Calculated properties

crystal	symmetry	system	theory	computed band-gap energy [eV]
ZrTiTe₄	P2/m	-	HSE06+D3(BJ)	0.00
MgZnC2N4	R-3m	1 + 1 superlattice	r²SCAN	3.28
Zr₃Ta₃AlIr	R32	2 + 2 superlattice	BEEF-vdW	0.00
lautite (CuAsS)	Pnma	-	SG4	0.00